First-principles data

At the r2SCAN with HSE06 band edges level, substitutional yttrium on the silicon site (Y_Si) in Si2CN4 in Aea2, orthorhombic (Δμ_i = 0 for all elements, relative to the elemental phases) (remark: not converged with the cell's size; not checked against measurements) shows a formation energy with the Fermi level at midgap of 0.04 eV and a stable charge state q at midgap E_F of -1 e.
According to HSE06 on r2SCAN geometries, a Zn atom (bonded to 4 O; 2.66 Å from the defect) at interstitial H (charge -1; as a hydroxyl; nearest metals Zn at 2.3 Å, Zn at 2.4 Å, Zn at 2.4 Å, Zn at 2.7 Å and Ga at 2.9 Å) in amorphous Ga-Zn mixed oxide with a molar Ga-to-Zn ratio of 1:2 (remark: such values missed their lab check; a learned potential made the glass; it may ionize in a larger cell; metals trap two of the electrons, and in HSE06 such forms are almost never as stable as charge +1; includes a lasting rearrangement of the glass) has a ⁶⁷Zn quadrupolar coupling constant C_Q of -7.2 MHz.
According to r2SCAN ΔSCF on r2SCAN+rVV10 geometries, a surface N atom (bonded to H and 3 Ti, and to Hf of the adsorbate; donating an H bond to O; level with the adsorbate-free surface's top heavy atom; one of 3 alike) beside intact adsorbed Hf(OMe)4 on TiN(111), with a full layer of NH in the places of the next N (coverage 1.08 per nm²) (remark: its lab check passed, but had no case like this; an idealized termination) has an E_B(N 1s) (E_F = 0, calibrated to one experimental line) of 396.59 eV, a N 1s BE shift from the substrate signal of -0.63 eV, an initial-state component of the N 1s binding energy shift with respect to the substrate line of -1.09 eV and a final-state component of the N 1s CLS (referenced to the substrate line) of 0.46 eV.
At the ωB97X-D3(BJ) level, the gas-phase ligand exchange ZrHCl3 + SiH4 → ZrH2Cl2 + SiH3Cl shows an entropy of reaction at 298 K and 1 bar of 18.3 J/(mol K) and a zero-point vibrational energy contribution to the heat of reaction of -1.5 kJ mol⁻¹.
At the HSE06 ΔSCF level, an O atom (bonded to 2 Si at 1.60 to 1.62 Å with an angle of 163°; 3.5 Å from the defect's centre; 2.6 Å into the amorphous SiO2 from the Si0.75Ge0.25/SiO2 interface at the channel's lower face) at a Si dangling bond (backed by two Ge and one Si) with P in place of the Si (charge 0; 0.5 Å into the Si0.75Ge0.25 from the Si0.75Ge0.25/SiO2 interface at the channel's lower face) in a stack of HfO2/SiO2 on (001) Si0.75Ge0.25 coherently strained to silicon (remark: atoms' shifts narrowly missed their lab check; one small model of the interface; the alloy is an ordered stand-in) shows a ΔE_B(O 1s) relative to the average inside the defect-free amorphous SiO2 on the upper channel surface of 0.00 eV.
According to rev-vdW-DF2 with HSE06 band edges, substitutional rhodium on the arsenic site (Rh_As) in As2Se3 in C2/m, monoclinic (at the 4i position with 6 Se nearest neighbours, average bond length 2.68 Å, with elemental reservoirs) (remark: not checked against measurements) has a formation energy with the Fermi level at midgap of -0.70 eV and a stable charge state q at midgap E_F of 0.00 e.
According to PBE0-D3(BJ)/SMD//B3LYP-D4, the aqueous-phase hydrolysis of the Ge-O linkage by water in the Ge(OH)3-OGe(OH)3 cluster representing GeO2 (neat H₂O, associative path, 4 added explicit H₂O) (remark: this method missed its lab check) has a ΔG‡ at 25 °C (maximum rise in G from the reactants or any prior minimum) of 48.3 kJ mol⁻¹ and a lg(k/s⁻¹) per bond from Eyring theory in pure H2O at 25 °C of 4.3.
According to r2SCAN + one-dimensional multiphonon theory with HSE06 coupling, N on Si's site next to interstitial O in diamond cubic Si in Fd-3m (net spin 1 μB at charge 0 and 0 μB at charge -1) (remark: from an extrapolated curve; other routes probably dominate; such values missed their lab check badly, and real capture can be far faster) has a hole-capture cross section of the -1 charge state at 300 K, direct multiphonon process of 5.4e-17 cm².
According to HSE06, vacant O site near the boundary between non-crystalline ZrO2 and non-crystalline SiO2 (site with 1 Si and 2 Zr neighbors in amorphous SiO2, 0.3 Å away from interface 2) (remark: one site in one model) has a net spin moment of the cell at charge +1 of 1 μB, a shortest distance between neighbouring atoms across the vacancy, Si-Zr, charge state +1 of 3.05 Å and a Hirshfeld spin moment of the Si atom carrying the most spin, charge state +1 of 0.49 μB.
At the HSE06 on r2SCAN geometries level, an O atom (bonded to 1 In and 2 Ga; 2.59 Å from the defect) at an O vacancy with one H 2.8 Å away (charge -1; as H on metal; the missing O was bonded to 2 In and 2 Ga; the metals nearest to the vacant site are In at 1.8 Å, Ga at 1.9 Å, In at 2.2 Å, Ga at 2.5 Å and Ga at 3.6 Å) in amorphous In-Ga oxide (In:Ga = 2:1) (remark: such values missed their lab check; a learned potential made the glass; metals trap two of the electrons, and in HSE06 such forms are almost never as stable as charge +1; includes a lasting rearrangement of the glass) shows a ¹⁷O quadrupolar coupling constant C_Q of 4.82 MHz.
At the r²SCAN level, a (111)-oriented surface of CdSe in F-43m, cubic (Cd atom 0.82 Å below the topmost atom on the Se-terminated side of a relaxed 21.2 Å thick (1×1) slab, other side Cd-terminated, cleaved between planes 2.65 Å apart) (remark: may depend on the slab's thickness) shows an out-of-plane displacement Δz from the bulk site (positive outward) of 0.07 Å, a magnitude of the lateral shift from the unrelaxed bulk position of 0.00 Å, a QTAIM atomic charge of 0.78 e and a closest Cd-Se contact of 2.634 Å.
At the r2SCAN+rVV10 level, one Sc atom on free-standing monolayer 1T-PtSe2 with one Pt vacancy (where it lands from below) (remark: the atom pulls one of the sheet's from its place) shows a Bader charge of Sc of 1.62 e, a Sc magnetic moment (Hirshfeld) of 0.05 μB, a total spin moment M_tot of 1 μB, a shortest Sc–Pt distance d_min of 2.46 Å and a shortest Sc–Se distance d_min of 2.71 Å.
At the LAK on r2SCAN geometries level, an O atom (bonded to 2 In and 2 Zn at 1.87 to 2.17 Å) in amorphous In-Ga-Zn oxide (In:Ga:Zn = 2:1:2) (defect-free, quenched sample 5) (remark: such values missed their lab check; a learned potential made the glass) shows a ¹⁷O quadrupolar coupling constant C_Q of -2.14 MHz.
At the binary-encounter-Bethe (BEB) theory on G0W0 levels//ωB97X-D3(BJ) level, gaseous GaH2(OH) (name: dihydrido(hydroxo)gallium) (remark: not checked against measurements) shows a total electron-impact ionization cross section Q_ion(12 eV) of 0.0698 Å², a total electron-impact ionization cross section Q_ion(15 eV) of 0.716 Å², a total electron-impact ionization cross section Q_ion(20 eV) of 1.97 Å², a total electron-impact ionization cross section Q_ion(30 eV) of 3.72 Å², a total electron-impact ionization cross section Q_ion(50 eV) of 5.35 Å² and a total electron-impact ionization cross section Q_ion(70 eV) of 5.83 Å².
According to RPBE//r2SCAN+rVV10, the reaction Ga* + 3 F* + 2 PMe3(g) → GaF3(PMe3)2(g) at the added Ga atom (originally bonded to 6 F) on GaF3(01-12) + 1 GaF3 unit (2.01 nm² surface cell) (remark: not checked against measurements) has an overall reaction energy, normalised to the number of atoms removed of -0.79 eV.
According to DD-PBE0 on HSE06 geometries, Si on Zr's site next to a vacancy of O in monoclinic ZrO2 in P21/c (charge -1, spin 1/2, on the O site with 3 Zr at a mean 2.09 Å, about C1 symmetry, nucleus: Zr with 7 O at 2.04 to 2.29 Å, 3.41 Å from the atom with the most spin) has a ⁹¹Zr nuclear quadrupole coupling constant (NQCC) of -21.2 MHz and a spin-up minus spin-down electron count in the atom's Voronoi cell of 0.012 electrons.
At the r²SCAN level, an In atom (bonded to 6 O; 3.11 Å from the defect) at interstitial H (charge -1; as a hydroxyl; nearest metals Ga at 2.5 Å, In at 2.6 Å, In at 2.6 Å, Ga at 2.6 Å and In at 3.1 Å) in amorphous multicomponent oxide with In, Ga and Zn cations in a mole ratio of 3:1:1 (remark: not checked against measurements; a learned potential made the glass; metals trap two of the electrons, and in HSE06 such forms are almost never as stable as charge +1; without the cell's charged background, about 0.2 eV higher per unit of positive charge; with the core hole its sign may differ) shows an In 1s BE shift (initial state only) vs. mean In BE of the defect-free film of 0.14 eV and an initial-state In 1s core-level binding energy shift relative to the same atom in the defect-free structure of 0.34 eV.
According to r²SCAN, a Ga atom (bonded to 4 O; 3.97 Å from the defect) at an O vacancy (charge 0; the missing O was bonded to 2 Ga and 1 Zn; nearest metals Ga at 1.2 Å, Ga at 1.5 Å, Zn at 2.7 Å, Ga at 3.5 Å and Zn at 3.6 Å) in amorphous Ga-Zn mixed oxide with a molar Ga-to-Zn ratio of 2:1 (remark: such values missed their lab check; a learned potential made the glass; includes a lasting rearrangement of the glass) has a ⁷¹Ga C_Q of -17.8 MHz and an asymmetry parameter η of the electric field gradient tensor of 0.49.
At the harmonic transition-state theory on RPBE//rev-vdW-DF2 level, the elementary step MoOCl4* → MoOCl3* + Cl* on the Si termination of Mo3Si(110) at 5.2 nm⁻² I precoverage (surface cell area 1.35 nm²) (remark: any barrier to entering the layer is left out; only an estimate, as no saddle converged; may be too fast, as any rise to the separated fragments isn't counted) shows a common logarithm of the reaction probability per surface collision from the gas phase at 300 °C, layer blocking not included of -4.4.
At the r²SCAN level, a Ga atom (bonded to 4 O; 3.57 Å from the defect) at interstitial H (charge +1; as a hydroxyl; nearest metals Ga at 2.3 Å, In at 2.8 Å, Ga at 3.0 Å, Zn at 3.1 Å and Ga at 3.2 Å) in amorphous multicomponent oxide with In, Ga and Zn cations in a mole ratio of 1:4:1 (remark: not checked against measurements; a learned potential made the glass; includes a lasting rearrangement of the glass; without the cell's charged background, about 0.2 eV higher per unit of positive charge; with the core hole its sign may differ) shows a Ga 1s BE shift (initial state only) vs. mean Ga BE of the defect-free film of -0.18 eV and an initial-state Ga 1s core-level binding energy shift relative to the same atom in the defect-free structure of 0.02 eV.
At the r2SCAN+rVV10 level, one F atom on free-standing monolayer h-BN with a 21.8° tilt boundary of pentagons and heptagons, with B-B bonds (the relaxed defect's two sides differ, and one is called the upper) (remark: barely checked against measurements) shows an adsorption energy E_ads at the most favourable site (referenced to the free atom, positive means bound) of 3.38 eV, a relative energy at the most stable site, ½ F2 reference of -2.54 eV and a lowest-energy-site energy relative to adsorption on the pristine layer of -1.75 eV.
According to r2SCAN+rVV10, the reaction N-AlEt2* + N2H4 → N-AlEt(NHNH2)* + C2H6 (co-reactant's ligand exchange; following N-H* + AlEt3 → N-AlEt2* + C2H6; the grafted Al is bonded to one N and two NH2 of the surface) on (0001) face of β-Si3N4 bearing 6.0 NH2 and 6.0 NH per 100 Å² (1.50 nm² supercell) (remark: charges from the smooth valence density) has a Bader charge Q_B (reacting Al, TS) of 2.35 e, a Bader charge Q_B (reacting C, TS) of -0.38 e, a Bader charge Q_B (reacting N, TS) of -1.08 e and a Bader charge Q_B (reacting H, TS) of 0.50 e.
According to rev-vdW-DF2, TiF4(ads) → TiF3(ads) + F(ads) on C54 TiSi2(111) (Si termination, N(CH3)2 precoverage 3.7 nm⁻²) (surface cell area 1.36 nm²) (remark: this method missed its lab check on clean surfaces' barriers; the saddle has no imaginary mode on a rigid slab; the surface itself rearranges; the layer rearranges into a higher form than its reference, and a lower one may exist) has an activation barrier relative to the adsorbed reactant of 0.39 eV, an E_TS relative to the gas-phase reactant of 0.03 eV and a ΔE_a,app (covered − clean), with gas-phase reference states of 0.08 eV.
According to TASK, an O vacancy in the near-interface region of amorphous SiO2 on a single MoS2 layer (at a depth of 7.5 Å in amorphous SiO2 from interface 1, 2-fold coordinated by Si) (remark: one site in one model; a metastable level in HSE06; includes a wider rearrangement of the stack; not converged with the cell's size; the same calculation in HSE06 missed its lab check) has a defect level (+2/+1) above the valence band edge of monolayer MoS2 of 1.26 eV.
At the r2SCAN+rVV10 level, the reaction N2H4(g) + H* → N2H3* + H2(g) (exchange with a surface group; the molecule's H atom bonds to the surface group's H atom, and the rest of the molecule stays on the surface) at a surface Al atom on AlN(0001) under H coverage (H atop 3 of 4 outermost atoms, 1.00 nm² lateral cell) (remark: charges from the smooth valence density) shows a Bader charge Q_B (reacting Al, TS) of 2.39 e and a Bader charge Q_B (reacting N, TS) of -1.08 e.
At the r2SCAN+rVV10 level, the band of the Mo-N stretch of N bonded to two C and Mo (3 modes per cell) at the reacting site before the step O-Mo(NMe2)3* → O-MoH(NMe2)2* + MeN=CH2 (earlier: Mo(NMe2)4 binds at O-H and loses NMe2 as HNMe2) on α-cristobalite SiO2(101) surface with 4.9 single silanol groups per nm² (cell area 1.6 nm²) (remark: less sure, as it couples to atoms that were held) shows a weight of the assigned motion in the band of 40 %.
At the ωB97M-V/SMD//B3LYP-D4 level, H2O2/F⁻ oxidation of the Ge-H bond in the SiGe cluster model Ge(SiH3)3-H, in water (one-step oxidation by 1 molar preassociated etchant with 3 added explicit waters) (remark: this method missed its lab check; probably too high, as this functional overestimates saddles with a long O-O bond) shows an electronic energy of the transition state relative to the separated reactants (Ge-O forms, H-O forms, Ge-H breaks, O-O breaks and H transfer) of 120.2 kJ/mol.
According to RPBE//r2SCAN+rVV10, the reaction Zr(OiPr)3* + F* + iPrOH(g) → Zr(OiPr)4* + HF(g) at a top Zr atom (originally bonded to 6 F) on ZrF4(100) in the β phase (1.54 nm² surface cell) (remark: not checked against measurements; a state may be metastable) has a ΔE_uptake of the ligand of -0.20 eV.
At the r2SCAN+rVV10//rev-vdW-DF2 level, the reaction 2/3 ScSi(s) + SiH2Cl2(g) → 2/3 ScCl3(s) + 5/3 Si(s) + H2(g) (remark: not checked against measurements) shows a ΔE_el for the reaction of -2.10 eV, a reaction free energy at 200 °C with each gas at 1 bar of -1.84 eV, a reaction free energy at 300 °C with each gas at 1 bar of -1.78 eV and a reaction free energy at 400 °C with each gas at 1 bar of -1.73 eV.
At the PBEsol ΔSCF on r2SCAN+rVV10 geometries level, a C atom (bonded to H and 2 C; one of 4 alike) of intact adsorbed NiCp2 on O-precovered Ru(0001) (0.25 ML, hcp sites, 2×2) (0.99 nm⁻² coverage) (remark: not checked against measurements; partly dissociated, with a bond stretched by over 18%) shows a C 1s BE shift from C with 4 bonded H neighbors in CH4 vapor (WF of the adsorbate-free surface added) of -2.13 eV.
According to harmonic transition-state theory on optB88-vdW//rev-vdW-DF2, the reaction TiCpCl3* → Ti(cyclo[CCHCHCHCH])Cl3* + H* on Al-terminated γ-TiAl(110) precovered with 3.7 CH3CH(CH2)CH3 per nm² (1.37 nm² cell) (remark: the same calculation in rev-vdW-DF2 missed its lab check on clean surfaces' barriers; the surface itself rearranges; the layer rearranges into a higher form than its reference, and a lower one may exist; may include a further rebuilding of the surface; may be too fast, as any rise to the separated fragments isn't counted) has a log10(k_1/s⁻¹), forward step, T = 200 °C of -6.1, a log10(k_1/s⁻¹), forward step, T = 300 °C of -3.0, a log10(k_1/s⁻¹), forward step, T = 400 °C of -0.8 and a common logarithm of the reaction probability per surface collision from the gas phase at 300 °C, layer blocking not included of -14.1.
At the r2SCAN-D4//ωB97X-D3(BJ) level, gaseous Pd(NH2)(acac) (name: (acetylacetonato)(amido)palladium) (remark: not checked against measurements) shows a vertical ionisation energy (VIE) of 7.84 eV, an IE_ad of 7.16 eV, an EA (vertical) of 0.90 eV, an adiabatic electron affinity (EA_a) of 1.35 eV and a vertical electron detachment energy of the anion of 1.93 eV.